formula, space group, functional, result
cobalt(II) sulfate, Pmn2_1, r2SCAN+U, mean Bader effective charge Q_B of Co 1.52 e; mean Bader effective charge Q_B of S 4.08 e; mean Bader effective charge Q_B of O -1.40 e
La2O5Sr2, Cmce, r2SCAN, mean Bader effective charge Q_B of Sr 1.56 e; mean Bader effective charge Q_B of La 2.03 e; mean Bader effective charge Q_B of O -1.44 e
RhSe, Cmcm, r2SCAN+rVV10, mean Bader effective charge Q_B of Rh 0.11 e; mean Bader effective charge Q_B of Se -0.11 e
Ag4O3, C2/c, r2SCAN, mean Bader effective charge Q_B of Ag 0.71 e; mean Bader effective charge Q_B of O -0.95 e
Bi3Ni, Pnma, r2SCAN+rVV10, mean Bader effective charge Q_B of Ni -0.30 e; mean Bader effective charge Q_B of Bi 0.10 e
Co2Li5Ni3O10, P-1, r2SCAN+U, mean Bader effective charge Q_B of Li 0.90 e; mean Bader effective charge Q_B of Ni 1.35 e; mean Bader effective charge Q_B of Co 1.65 e; mean Bader effective charge Q_B of O -1.19 e
Cs4GeS6Sn, Cm, r2SCAN+rVV10, mean Bader effective charge Q_B of Cs 0.82 e; mean Bader effective charge Q_B of Sn 1.55 e; mean Bader effective charge Q_B of Ge 1.40 e; mean Bader effective charge Q_B of S -1.04 e
CaSe3Sr2, P-3m1, r2SCAN+rVV10, mean Bader effective charge Q_B of Sr 1.50 e; mean Bader effective charge Q_B of Ca 1.51 e; mean Bader effective charge Q_B of Se -1.50 e
Co2GeMg, Fm-3m, r2SCAN, mean Bader effective charge Q_B of Mg 1.60 e; mean Bader effective charge Q_B of Co -0.57 e; mean Bader effective charge Q_B of Ge -0.45 e
black arsenic, -, r2SCAN+rVV10, mean Bader effective charge Q_B of As 0.00 e
CuGa2In, Cmcm, r2SCAN, mean Bader effective charge Q_B of Cu -0.40 e; mean Bader effective charge Q_B of In 0.40 e; mean Bader effective charge Q_B of Ga 0.00 e
La2Cu4GaAl3, P-4m2, r2SCAN, mean Bader effective charge Q_B of La 1.49 e; mean Bader effective charge Q_B of Cu -1.38 e; mean Bader effective charge Q_B of Ga -0.27 e; mean Bader effective charge Q_B of Al 0.93 e
ScFeRhIr, F-43m, r2SCAN, mean Bader effective charge Q_B of Sc 1.60 e; mean Bader effective charge Q_B of Fe 0.66 e; mean Bader effective charge Q_B of Rh -0.84 e; mean Bader effective charge Q_B of Ir -1.43 e
Te3Zr2, P2_1/m, r2SCAN+rVV10, mean Bader effective charge Q_B of Zr 1.55 e; mean Bader effective charge Q_B of Te -1.03 e
SrNiSn2, Cmcm, r2SCAN, mean Bader effective charge Q_B of Sr 1.37 e; mean Bader effective charge Q_B of Ni -0.61 e; mean Bader effective charge Q_B of Sn -0.38 e
AgCa2NNi, P4/mmm, r2SCAN, mean Bader effective charge Q_B of Ca 1.37 e; mean Bader effective charge Q_B of Ni -0.03 e; mean Bader effective charge Q_B of Ag -1.15 e; mean Bader effective charge Q_B of N -1.56 e
GeLa2Rh3Si4, P-4m2, r2SCAN, mean Bader effective charge Q_B of La 1.55 e; mean Bader effective charge Q_B of Rh -1.21 e; mean Bader effective charge Q_B of Ge -0.38 e; mean Bader effective charge Q_B of Si 0.23 e
NaRbSbTl, R3m, r2SCAN+rVV10, mean Bader effective charge Q_B of Rb 0.73 e; mean Bader effective charge Q_B of Na 0.78 e; mean Bader effective charge Q_B of Tl -0.12 e; mean Bader effective charge Q_B of Sb -1.40 e
O14Rb2Te2U3, P-1, r2SCAN, mean Bader effective charge Q_B of Rb 0.90 e; mean Bader effective charge Q_B of U 3.05 e; mean Bader effective charge Q_B of Te 2.39 e; mean Bader effective charge Q_B of O -1.12 e
Ga3NbTi4, I4/mcm, r2SCAN, mean Bader effective charge Q_B of Ti 1.08 e; mean Bader effective charge Q_B of Nb 0.14 e; mean Bader effective charge Q_B of Ga -1.48 e
Sn6Ta6Zr, P6/mmm, r2SCAN, mean Bader effective charge Q_B of Zr 1.41 e; mean Bader effective charge Q_B of Ta 0.45 e; mean Bader effective charge Q_B of Sn -0.68 e
Cs3FeO4, Imm2, r2SCAN+U, mean Bader effective charge Q_B of Cs 0.85 e; mean Bader effective charge Q_B of Fe 1.82 e; mean Bader effective charge Q_B of O -1.09 e
CaCoH6K, F-43m, r2SCAN, mean Bader effective charge Q_B of K 0.76 e; mean Bader effective charge Q_B of Ca 1.58 e; mean Bader effective charge Q_B of Co 0.39 e; mean Bader effective charge Q_B of H -0.45 e
CaIr3P2, C2/m, r2SCAN, mean Bader effective charge Q_B of Ca 1.41 e; mean Bader effective charge Q_B of Ir -0.40 e; mean Bader effective charge Q_B of P -0.11 e
Cs2B4O5(OH)4·H2O, P-1, r2SCAN, mean Bader effective charge Q_B of Cs 0.91 e; mean Bader effective charge Q_B of H 0.62 e; mean Bader effective charge Q_B of B 2.42 e; mean Bader effective charge Q_B of O -1.52 e
Cs3O6RbSe2, P-3m1, r2SCAN+rVV10, mean Bader effective charge Q_B of Cs 0.86 e; mean Bader effective charge Q_B of Rb 0.88 e; mean Bader effective charge Q_B of Se 1.92 e; mean Bader effective charge Q_B of O -1.22 e
Ag3F12LiRb2, R-3, r2SCAN, mean Bader effective charge Q_B of Rb 0.93 e; mean Bader effective charge Q_B of Li 0.92 e; mean Bader effective charge Q_B of Ag 1.53 e; mean Bader effective charge Q_B of F -0.61 e
Ca2In3Ga, P3m1, r2SCAN, mean Bader effective charge Q_B of Ca 1.34 e; mean Bader effective charge Q_B of In -0.64 e; mean Bader effective charge Q_B of Ga -0.75 e
Ba6F26Zn7, C2/m, r2SCAN, mean Bader effective charge Q_B of Ba 1.74 e; mean Bader effective charge Q_B of Zn 1.50 e; mean Bader effective charge Q_B of F -0.81 e
In6La2Sr, P6/mmm, r2SCAN, mean Bader effective charge Q_B of Sr 1.31 e; mean Bader effective charge Q_B of La 1.27 e; mean Bader effective charge Q_B of In -0.64 e
HgKSe2Tl, Pccm, r2SCAN+rVV10, mean Bader effective charge Q_B of K 0.81 e; mean Bader effective charge Q_B of Tl 0.52 e; mean Bader effective charge Q_B of Hg 0.23 e; mean Bader effective charge Q_B of Se -0.78 e
CaI6RbU, P-31c, r2SCAN+U, mean Bader effective charge Q_B of Rb 0.86 e; mean Bader effective charge Q_B of Ca 1.54 e; mean Bader effective charge Q_B of U 1.90 e; mean Bader effective charge Q_B of I -0.72 e